crystal & case & method & d_min(Ir–Ir) [Å] & d_max(Ir–Ir) [Å] & d(Ir–Zr_ads) [Å] \\
\hline
bare Ir(111) & surface Ir atom (bonded to 9 Ir, and to Zr of the adsorbate; level with the adsorbate-free surface's top heavy atom; one of 2 alike) beside intact adsorbed Zr(NEtMe)4, coverage 0.63 per nm² & r2SCAN+rVV10 & 2.68 & 2.77 & 2.87 \\